First-principles data

- NbRh3In2 in P4/mmm: HSE03 lowest zone-center optical phonon frequency (negative if imaginary) 80.07 cm⁻¹
- BaIn2Se4 in No. 97: PBEsol bulk modulus 28 GPa
- FeV in No. 11: CHGNet 0.3.0 (machine-learned potential) (remark: not the ground state; doubtful: the cells may differ in a second way, such as a distortion that only some of them made, so their differences needn't come from the stated change) lowest zone-center optical phonon frequency (negative if imaginary) 101.0 cm⁻¹
- cubic AlN in No. 216: HSE03 calculated energy band gap 4.32 eV; vs experiment: band gap 5.34 eV (zincblende)